Calculated properties

Q: What does r2SCAN give for the H-N pair (H_i–N_O) in indium gallium zinc oxide (InGaZnO4) (space group P2/m) (Ga and Zn ordered in rows, charge 0, Cs symmetry, local vibrational mode: the 3rd highest of 3, a bend or wag of H across its bond to N)?
A: The harmonic wavenumber ν̃ is 931 1/cm and the harmonic vibrational frequency with the defect's ¹⁴N replaced by ¹⁵N is 931 1/cm.

Task: estimate the transition-state theory on rev-vdW-DF2//r2SCAN+rVV10 result for the reaction [C2H5O]* + HfI4 → I* + [C2H5O]HfI3 at a full inhibitor layer of ethanol (bound by EtOH → C2H5O* + ½ H2; 5.7 per nm²), less one molecule per cell, on bare Ru(0001) (1.57 nm² cell, gas at 10 Pa) (remark: not checked against measurements; a lower path may exist; from a constrained structure, not a true saddle; the top may be a constrained point on the way into the layer; with estimated vibrations).
Answer: common logarithm of the forward reaction rate coefficient (per second, from the adsorbed state) at 250 °C 8.0

Task: estimate the RPBE//rev-vdW-DF2 result for CNH adsorbed on Si-terminated TiSi(210) (axes b < c < a) (remark: the same calculation in rev-vdW-DF2 missed its lab check).
Answer: formation energy w.r.t. CH4(g) + NH3(g) + H2(g) 2.57 eV

Q: What does scalar-relativistic PBE0 give for a neutral O atom interacting with a neutral Ba atom in vacuum (collision: head-on, energy: CM frame, electronic state: lowest found) (remark: not checked against measurements)?
A: The internuclear separation at closest approach for E = 1 eV is 1.427 angstrom, the internuclear separation at closest approach for E = 3 eV is 1.384 angstrom, the internuclear separation at closest approach for E = 10 eV is 1.281 angstrom, the internuclear separation at closest approach for E = 30 eV is 1.131 angstrom, the internuclear separation at closest approach for E = 100 eV is 0.923 angstrom and the internuclear separation at closest approach for E = 300 eV is 0.702 angstrom.

Task: estimate the ωB97M-V//r2SCAN+rVV10 result for the reaction O-H* + PH2(tBu) → O-PH(tBu)* + H2 (PH2(tBu) = (tert-butyl)phosphine) on amorphous HfO2 with 6.7 OH per nm² (1.19 nm² cell) (remark: not checked against measurements; one patch of a glass that a learned potential made).
Answer: reaction energy between isolated reactants and isolated products, surface annealed -0.50 eV

Q: What does ωB97M-V//ωB97X-D3(BJ) give for the gas-phase dissociation Ga(NEt2)2⁺ → Ga(NEt2) + NEt2⁺ (rearranged) (remark: not checked against measurements)?
A: The 0 K dissociation energy is 0.46 eV.

Q: What does r2SCAN give for polar orthorhombic (Pca21) HfO2 with Sr on 6.25% of the cation sites and compensating vacancies on 3.12% of the O sites (stress-free, one quasi-random Hf30Sr2O62 cell, uniform polarization reversal with the polar and spacer layers swapping roles) (remark: the same calculation in r2SCAN+rVV10 missed its lab check; real films switch at far lower fields)?
A: The intrinsic coercive field from the maximum slope of the switching path, forward is 8.3 MV/cm and the intrinsic coercive field from max. dE/dP along the path, backward switching is 4.9 MV/cm.

Q: What does RPBE//r2SCAN+rVV10 give for the etch step H(g) → H (on its neighbour Si), with the surface's Si-Si parted (the first reaction of H• near the Ge-Si back bond of (*Si)2(*SiH)GeH; Ge in place of the reacting Si atom) on Si(100)-(2×1), with one H on each dimer atom (1.18 nm² cell) (remark: not checked against measurements)?
A: The energy of the product relative to the separated reactants is -0.88 eV.

Q: What does r2SCAN give for Ag_W substitutional defect in amorphous WSi2 (averaged over sites) (remark: not checked against measurements; a learned potential made the glass; other atoms move most in some hops; some hops end in hardly any well; sites were chosen for an easy hop of the host's atom)?
A: The vacancy exchange barrier with a neighboring W vacancy is 0.74 eV.

Task: estimate the LAK on r2SCAN geometries result for an O atom (bonded to 3 Ga and 1 Zn; to 2 Ga and 1 Zn without the defect; 3.52 Å from the defect) at interstitial H (charge -1; as a hydroxyl; nearest metals Ga at 2.4 Å, Zn at 2.4 Å, Ga at 2.7 Å, Ga at 2.8 Å and Ga at 2.8 Å) in Ga-Zn-O in the amorphous phase (Ga:Zn at. ratio 1:1) (remark: such values missed their lab check; a learned potential made the glass; metals trap two of the electrons, and in HSE06 such forms are almost never as stable as charge +1; includes a lasting rearrangement of the glass; the sign means little, as η is near 1).
Answer: ¹⁷O quadrupolar coupling constant C_Q 2.74 MHz

Q: What does transition-state theory on optB88-vdW//r2SCAN+rVV10 give for the reaction [C2H3O2]* + AlMe3 → Me* + [C2H3O2]AlMe2* (AlMe3 = trimethylaluminium) at a full inhibitor layer of acetic acid (bound by AcOH + OH* → C2H3O2* + H2O; 5.4 per nm²), less one molecule per cell, on amorphous Al2O3 with 7.2 OH/nm² (1.11 nm² supercell, gas pressure 10 Pa) (remark: not checked against measurements; a chelated product may be lower; one patch of a glass that a learned potential made; other bonds change too; the product can fall back, so it assumes a further step that takes 1 s; the reference layer relaxed to a lower form; the slab has a lower form; with estimated vibrations)?
A: The log10(r_net / s⁻¹) per site at 150 °C, competing reactions neglected is -12.7, the log10(r_net / s⁻¹) per site at 250 °C, competing reactions neglected is -11.1 and the log10(r_net / s⁻¹) per site at 350 °C, competing reactions neglected is -11.8.

Q: What does transition-state theory on r2SCAN+rVV10 give for MoO2Cl2 adsorbed on a full inhibitor layer of acetic acid (bound by AcOH → C2H3O2* + H*; 3.2 per nm²) on clean C54-TiSi2(001) (1.57 nm² supercell, gas pressure 10 Pa) (remark: not checked against measurements; the slab has a lower form; with estimated vibrations)?
A: The log10 of the equilibrium fractional coverage by the intact molecule at 400 °C, ignoring reactions is -0.6.

Task: estimate the ωB97M-V//PBE0-D3(BJ) result for the gas-phase reaction CF3CHCHC(CF3)O → CF2CCHC(CF3)O + HF (remark: this method missed its lab check on main-group barriers).
Answer: Eyring activation enthalpy at 298 K (single step) 312.4 kJ/mol

Task: estimate the RPBE result for Al self-diffusion along the Σ19 (331)[1-10] symmetric tilt grain boundary in fcc Al (remark: the same calculation in r2SCAN missed its lab check).
Answer: total activation energy for diffusion along [1-10] 0.63 eV

Q: What does RPBE//r2SCAN+rVV10 give for the reaction Hf(CO)* + 4 F* → Hf vacancy + HfF4(CO)(g) at a top Hf atom (originally bonded to 6 F) on (100)-oriented HfF4 surface (1.52 nm² surface cell) (remark: not checked against measurements)?
A: The E_des of the etch product is 0.60 eV.

Task: estimate the ωB97M-V//ωB97X-D3(BJ) result for the gas-phase dissociation MoH2Cl3 → MoHCl3 + H (remark: not checked against measurements).
Answer: energy required to break the bond at T = 0 K 1.87 eV

Q: What does r2SCAN give for nickel monoaluminide (NiAl) (space group Pm-3m) (pure shear stress on the (123) plane in the [11-1] direction)?
A: The ΔV/V0 at shear strain γ = 1.4% is 0.0 %, the ΔV/V0 at shear strain γ = 3.5% is 0.1 %, the ΔV/V0 at shear strain γ = 7% is 0.2 %, the ΔV/V0 at shear strain γ = 10.5% is 0.4 %, the ΔV/V0 at shear strain γ = 14% is 0.7 % and the ΔV/V0 at shear strain γ = 17.5% is 1.1 %.

Q: What does rev-vdW-DF2//r2SCAN+rVV10 give for the reaction MoO2Cl2 → MoOCl2* + O* at a full inhibitor layer of acetylacetone (enol) (bound by Hacac → C5H7O2* + ½ H2; 3.3 per nm²) on Mo (110), bare (1.54 nm² supercell) (remark: not checked against measurements; from a constrained structure, not a true saddle; the inhibitors move aside, over an unknown barrier; the top may be a constrained point on the way into the layer)?
A: The transition-state energy relative to the separated reactants is 0.10 eV and the change in transition-state energy on inhibition, inhibited minus uninhibited, most favourable site on each surface is 4.74 eV.

Q: What does PBEsol give for interstitial fluorine at the coincidence boundary between NiAl(110) and the O-terminated (0001) surface of α-quartz SiO2 (1 solute per 1.74 nm², 15:8 surface unit cell match, twist angle 30°, SiO2 strain 2.9% and 0.8%) (remark: the same calculation in r2SCAN missed its lab check; an idealized interface, with no sites tried inside the SiO2; the partner has distorted; the fracture surfaces are metastable; the conductor would break within itself first; the bare oxygen-rich face may have a lower form)?
A: The Rice-Wang change in work of separation per solute atom, solute on the NiAl fracture surface (negative if embrittling) is -1.42 eV.

Q: What does HSE06 give for B on Si's site next to B on Si's site in α-quartz SiO2 (space group P3221) (charge -1, spin 1/2, about C1 symmetry, nucleus: O with 2 B at 1.59 to 1.61 Å, with the most spin)?
A: The ¹⁷O Fermi contact term is -63.1 MHz, the axial component of the ¹⁷O hyperfine tensor, (A∥ − A_iso)/2 is -135 MHz, the ¹⁷O quadrupole coupling constant is -13.3 MHz, the EFG asymmetry parameter η is 0.89, the spin density integrated over the atom's Voronoi cell is 0.884 electrons and the site-projected net spin of s character (PAW sphere) is 0.014 electrons.

Q: What does ωB97X-D3(BJ) give for gaseous MnMe(CO)⁺ (sextet, cation of: carbonyl(methyl)manganese)?
A: The zero-point energy correction is 1.129 eV, the lowest harmonic vibrational wavenumber is 27 1/cm and the largest harmonic wavenumber is 3137 1/cm.

Q: What does r2SCAN-D4//ωB97X-D3(BJ) give for the gas-phase dissociative electron attachment e⁻ + Ti(CF3)(OMe)3 → Ti(OMe)3 + CF3⁻ (remark: not checked against measurements)?
A: The thermochemical onset at 0 K is 1.15 eV.

Task: estimate the scalar-relativistic r2SCAN result for an isolated pair of neutral C and Mg atoms (lowest electronic state found, positive if the Mg end is positive).
Answer: μ(R = 0.07 Å) -0.66 D, μ(R = 0.1 Å) -1.05 D, μ(R = 0.125 Å) -1.30 D, μ(R = 0.15 Å) -1.48 D, μ(R = 0.2 Å) -1.54 D and μ(R = 0.25 Å) -2.75 D

Task: estimate the r2SCAN result for the (510) symmetric tilt boundary with a Σ13 misorientation about [001] in face-centred cubic Rh (remark: not checked against measurements).
Answer: work of separation 3.97 J/m^2

Task: estimate the r2SCAN ΔSCF result for an N atom (bonded to 5 Ti at 2.11 to 2.16 Å; in the electrode's outer plane) in a stack of TiN(001)/a-Ta2O5/TiN(001) stack with 5.2 extra O atoms per nm² (remark: atoms' shifts narrowly missed their lab check; one small model of the interface).
Answer: N 1s binding energy relative to the Fermi level, calibrated to one measured line 396.41 eV and N 1s core-level shift relative to the mean binding energy inside the electrode -0.85 eV

Q: What does PBEsol give for the band of the C-H stretch of CH3 bonded to N (mixed with the antisymmetric C-H stretch of CH3 bonded to N; the 2nd highest in wavenumber of 3 such; 3 modes per cell) at the reacting site after the step N-H* + Hf(NMe2)4 → N-Hf(NMe2)3* + HNMe2 on (0001) surface of β-Si3N4 bearing 6.0 NH2 and 6.0 NH per square nanometer (cell area 1.5 nm²) (remark: not checked against measurements; the product may have lower forms; rough, from few k-points)?
A: The in-plane IR intensity per cell (x + y) is 93 km/mol.

Q: What does DD-RSH-CAM give for a P atom occupying an Al lattice site (P_Al) in Al7BN8 (space group Cm) (alloy with ordered site occupancy, 4b crystallographic site with 4 adjacent nitrogen atoms, 1.88 Å away on average) (remark: this charge state isn't settled)?
A: The shortest P–N bond length, q = +2 is 1.61 angstrom, the distance of the P atom from the lattice site, charge +2 is 0.15 angstrom, the shortest P–N bond length, q = 0 is 1.73 angstrom, the distance of the P atom from the lattice site, charge 0 is 0.21 angstrom, the shortest P–N bond length, q = -2 is 1.78 angstrom and the distance of the P atom from the lattice site, charge -2 is 0.64 angstrom.

Q: What does PBEsol give for (Mg, W)-codoped w-AlN with Mg on 37.5% and W on 12.5% of cation sites (fully relaxed, single Al24Mg18W6N48 SQS) (remark: not checked against measurements)?
A: The cell parameter a is 3.282 angstrom and the lattice parameter c is 4.981 angstrom.

Q: What does transition-state theory on rev-vdW-DF2//r2SCAN+rVV10 give for the reaction Hf(MeCp)2Me(OMe) → Hf(MeCp)2(OMe)* + Me* (Hf(MeCp)2Me(OMe) = methoxo(methyl)bis(methylcyclopentadienyl)hafnium) at a full inhibitor layer of butanethiol (bound by BuSH → C4H9S* + ½ H2; 6.1 per nm²), less one molecule per cell, on Cu (111), bare (1.48 nm² supercell, gas pressure 10 Pa) (remark: not checked against measurements; a lower path may exist; a surface atom is drawn up, over an unknown barrier; an unconfirmed saddle; with estimated vibrations)?
A: The Arrhenius Ea of the reaction from the adsorbed state at 250 °C is 2.96 eV, the common logarithm of the forward reaction rate coefficient (per second, from the adsorbed state) at 250 °C is -17.0 and the log10 of the forward turnover frequency in s⁻¹ at 250 °C, neglecting the reverse reaction is -27.1.

Task: estimate the PBEsol on rescaled RPBE geometries result for the C–vacancy complex in elemental iron (Fe) (space group Im-3m) (FM, C coordinated by 5 Fe) (remark: not checked against measurements).
Answer: binding energy Eb between the vacancy and the C interstitial (zero-point vibrations omitted, positive if binding is favourable) 1.01 eV and E_bind of the C interstitial to the vacancy (positive if bound, ZPVE calculated with RPBE) 1.03 eV

Task: estimate the r2SCAN+rVV10 result for the reaction [C5H13O2Si]* + Ru(EtCp)2 → EtCp* + [C5H13O2Si]Ru(EtCp)* (Ru(EtCp)2 = bis(ethylcyclopentadienyl)ruthenium) at a full inhibitor layer of trimethoxy(propyl)silane (bound by Si(nPr)(OMe)3 + H* → SiC5H13O2* + CH4O; 2.3 per nm²) on hydroxylated monoclinic ZrO2(-111), with 4.5 bridging OH per nm² (1.33 nm² cell) (remark: not checked against measurements; from a constrained structure, not a true saddle).
Answer: transition-state energy relative to the separated reactants 4.57 eV and reaction barrier from the adsorbed state 5.26 eV

Task: estimate the HSE06 on r2SCAN geometries (VASP) result for Ag_i at the (111) ESF in germanium (Ge) (space group Fd-3m) (q = +1) (remark: not checked against measurements).
Answer: segregation energy E_seg for the most favourable site at or adjacent to the fault (negative for binding) -0.230 eV